DFT results

AlNbO4 in Imm2, +3% biaxial strain in the (001) plane by LDA (remark: doubtful) -> mean electron effective mass 2.46 electron masses
Zr₂Co₂BiSb in R3m by PBE -> mean electron effective mass 1.71 electron masses
GaAl3O6 in Cm, +1% uniaxial strain along [100] by PBE -> mean electron effective mass 0.35 electron masses
ordered Ge₀.₁₂₅Si₀.₈₇₅C in R3m, -3% [0001] uniaxial strain, lateral dimensions fixed by PBE -> mean electron effective mass 0.42 electron masses
InAlPAs in R3m, -1% isotropic strain within the (0001) plane by r2SCAN -> mean electron effective mass 0.32 electron masses
beta-NaFeO2-type ZnGeN₂, -3% isotropic strain within the (001) plane by PBEsol -> mean electron effective mass 0.19 electron masses
Ta₂O₅ in C2/m, -1.5% isotropic strain within the (001) plane by PBE -> mean electron effective mass 0.45 electron masses
AuSbSSe in R3m, under 4 GPa by LAK -> mean electron effective mass 0.27 electron masses
A-La₂O₃, uniaxial [0001] strain of +2% by r2SCAN+D3(BJ) (remark: doubtful) -> mean electron effective mass 1.39 electron masses
WMoTe4 in P-3m1, -0.8% biaxial strain in the (0001) plane by PBEsol -> mean electron effective mass 0.45 electron masses
LaLuAl₂O₆ in P4/mmm by PBE -> mean electron effective mass 0.53 electron masses
BaSrTi₂O₆ in P4mm, biaxially strained by +3% in the (001) plane, cell otherwise fixed by optB88-vdW -> mean electron effective mass 0.66 electron masses